| compound | system | theory | remark | result |
|---|---|---|---|---|
| reaction CH₂CHCH₂* + O* → CH₂CHCH* + OH* on the Co(0001) surface | - | optB88-vdW//rev-vdW-DF2 | not checked against measurements | reaction energy E_rxn, non-interacting separate adsorbates 0.33 eV |
| reaction cyclo[CH(SiCl2)CHCHCHCH]* → (Cp)* + SiCl2* on Ni/Si-terminated NiSi(010) (axes b < a < c) | - | r2SCAN+rVV10//rev-vdW-DF2 | not checked against measurements | reaction energy E_rxn, non-interacting separate adsorbates -0.33 eV |
| native oxide of molybdenum, modeled as amorphous MoO₃ with 4.1 OH per nm² | reaction O-[C6H11]* + MoO2Cl2 → O-MoO2Cl* + [C6H11]Cl at a full inhibitor layer of 3-hexyne (bound by hexyne + H* → C6H11*; 2.7 per nm²), less one molecule per cell,, 1.46 nm² supercell | HSE06-D3(BJ)//r2SCAN+rVV10 | not checked against measurements; one patch of a glass that a learned potential made | final-state energy with products adsorbed, relative to reactants at infinite separation -0.33 eV; ΔE_rxn (separated reactants → separated products) 0.13 eV |
| surface reaction CH₃OH_ads → CH₃O_ads + H_ads on single-crystal Pt(111) | - | optB88-vdW//rev-vdW-DF2 | not checked against measurements | reaction energy E_rxn, non-interacting separate adsorbates 0.59 eV |
| otherwise H-covered Si(001) with a (2×1) reconstruction | reaction GeH3* → GeH* + H2(g) (elimination from an adsorbed fragment; the group's H leaves with one of its own H atoms) at the two atoms of one dimer (Si-GeH3 and Si-H), 2.36 nm² surface cell | HSE06-D3(BJ)//r2SCAN+rVV10 | not checked against measurements; the surface rearranged as it relaxed | ΔE to the non-interacting products (reaction energy) 1.45 eV; E_rxn, adsorbed final state, no desorption 1.34 eV; desorption energy of the volatile product 0.11 eV |
| the reaction SiFI2* → SiFI* + I* on Ru/Si-terminated CsCl-type RuSi(110) | - | RPBE//rev-vdW-DF2 | not checked against measurements | reaction energy E_rxn, non-interacting separate adsorbates -0.05 eV |
| reaction cymene* → cyclo[C(C(CH3)2)CHCHC(CH3)CHCH]* + H* on Ru(10-11) | cymene: p-cymene | r2SCAN+rVV10//rev-vdW-DF2 | not checked against measurements | reaction energy E_rxn, non-interacting separate adsorbates -0.63 eV |
| PO_ads → O_ads + P_ads on the (321) surface of molybdenum | - | rev-vdW-DF2 | not checked against measurements | reaction energy E_rxn, non-interacting separate adsorbates -1.46 eV |
| the reaction Al(N(CH3)2)(dmap)* → Al(N(CH3)2)* + dmap* on Al-terminated θ-CuAl2(001) | dmap: 1-dimethylamino-2-propoxide | RPBE//rev-vdW-DF2 | this method puts whole depositions too far uphill | reaction energy E_rxn, non-interacting separate adsorbates 0.07 eV |
| hydrogen transfer from adsorbed CH₂CH to the N-terminated ε-TaN(101̄1) surface to form adsorbed CH₂C | - | optB88-vdW//rev-vdW-DF2 | not checked against measurements | reaction energy E_rxn, non-interacting separate adsorbates -0.46 eV |
| reaction Cu(cod)* → Cu(cyclo[CH2CH2CHCHCH2CHCHCH])* + H* on Cu(111) | cod: 1,5-cyclooctadiene | r2SCAN+rVV10//rev-vdW-DF2 | this method puts whole depositions too far uphill | reaction energy E_rxn, non-interacting separate adsorbates 0.77 eV |
| 4H-SiC(0001̄) with single-bilayer steps and hydrogen passivation everywhere but the reaction site | reaction CH3* + H* → CH2* + H2(g) (elimination from an adsorbed fragment; the group's H leaves with the other site's H, and its C atom bonds to that site) at two neighbouring atoms of a step's edge (Si-CH3 and Si-H), 2.62 nm² surface cell | ωB97M-V//r2SCAN+rVV10 | not checked against measurements | ΔE to the non-interacting products (reaction energy) 2.85 eV; E_rxn, adsorbed final state, no desorption 2.78 eV; desorption energy of the volatile product 0.07 eV |
| the reaction CH3CH* → CH2CH* + H* on Si-terminated tetragonal MoSi2(112) | - | optB88-vdW//rev-vdW-DF2 | not checked against measurements | reaction energy E_rxn, non-interacting separate adsorbates -0.01 eV |
| the reaction chain-C6* → CCCCC* + C* on Rh(211) | chain-C6: a chain of bare carbon atoms | optB88-vdW//rev-vdW-DF2 | not checked against measurements | reaction energy E_rxn, non-interacting separate adsorbates -0.27 eV |
| C₂H₄* → 2 CH₂* on Si-terminated Mo₅Si₃(110) | - | optB88-vdW//rev-vdW-DF2 | not checked against measurements | reaction energy E_rxn, non-interacting separate adsorbates 0.33 eV |
| cyclo[CH₂CH₂CH₂CH₂CH₂CH]_ads → cyclo[CH₂CH₂CH₂CH₂CHCH]_ads + H_ads at the tungsten (110) surface | - | r2SCAN+rVV10//rev-vdW-DF2 | not checked against measurements | reaction energy E_rxn, non-interacting separate adsorbates -1.11 eV |
| cleavage of one H atom from adsorbed HCHO to form HCO* and H* on the Sc/Si termination of ScSi(010) (axes chosen so that c < a < b) | - | r2SCAN+rVV10//rev-vdW-DF2 | not checked against measurements; the program warned about an electronic state | reaction energy E_rxn, non-interacting separate adsorbates 0.09 eV |
| Al(C₂H₅)Cl₂* → AlCl₂* + C₂H₅* reaction on aluminum-terminated γ-TiAl(110) | - | rev-vdW-DF2 | this method puts whole depositions too far uphill | reaction energy E_rxn, non-interacting separate adsorbates 0.30 eV |
| Si₄₀C₄₄H₆₀ model of a-SiC:H at 42 at% H | reaction Si-H + NH3 → Si-NH2 + H2 of one molecule with one Si-H bond, cleavage of one 1.5 Å bond chosen for a low-lying transition state, between an attacked Si bonded to 1 H and 3 C and a leaving H bonded to 1 Si | rev-vdW-DF2 on r2SCAN+rVV10 geometries | the same calculation in r2SCAN+rVV10 missed its lab check on reaction energies; the glass is a bond-switching model | reaction energy (relative to the gas-phase molecule and pristine glass, by-product in the gas phase, negative if exothermic) -0.34 eV |
| hydroxylated (1̄11) surface of monoclinic ZrO₂, with 4.5 bridging OH groups per nm² | reaction [C5H7O2]* + Ru(tmm)(CO)3 → [C5H7O2]Ru(tmm)(CO)2* + CO (Ru(tmm)(CO)3 = tricarbonyl(trimethylenemethane)ruthenium) at a full inhibitor layer of acetylacetone (enol) (bound by Hacac + OH* → C5H7O2* + H2O; 3.0 per nm²), less one molecule per cell,, 1.33 nm² supercell | HSE06-D3(BJ)//r2SCAN+rVV10 | not checked against measurements; the reference layer relaxed to a lower form | final-state energy with products adsorbed, relative to reactants at infinite separation 1.15 eV; ΔE_rxn (separated reactants → separated products) 0.96 eV |
| methylated a-SiO₂ (SiOCH model) with 2.8 Si-CH₃ and 1.4 OH per nm² | reaction acetone → C3H6O(CH3)* (in which the surface's Si-C bond parts, with what it took from the surface in brackets), 1.45 nm² supercell | optB88-vdW//r2SCAN+rVV10 | not checked against measurements; one patch of a glass that a learned potential made; the slab may have a lower form | final-state energy with products adsorbed, relative to reactants at infinite separation -1.49 eV |
| (100)-(2×1) Si₀.₅Ge₀.₅ with one Cl on each dimer atom | etch step (*Si)2GeCl2 → the surface without it + GeCl2(g) (GeCl2 leaving; once the site has reacted with 1 Cl2), Ge site, starting bonds (Å): Cl 2.14, Cl 2.24, Si 2.37, Si 2.46, cell 1.22 nm² | HSE06-D3(BJ)//r2SCAN+rVV10 | r2SCAN+rVV10 missed its lab check on desorption; includes the strain of a crowded layer; one random arrangement of the alloy | ΔE_r for forming the separated products 1.31 eV; energy to desorb the gaseous product 0.45 eV |
| the reaction CH3O* → CH3* + O* on Si-terminated MnP-type RhSi(011) (axes b < a < c) | - | RPBE//rev-vdW-DF2 | not checked against measurements | reaction energy E_rxn, non-interacting separate adsorbates 0.18 eV |
| pristine Al(111) surface | reaction MoO2Cl2 → MoO2Cl* + Cl* (dissociative adsorption), 1.10 nm² surface cell | RPBE//r2SCAN+rVV10 | not checked against measurements; a structure isn't fully relaxed | reaction energy from separated reactants to product -0.85 eV |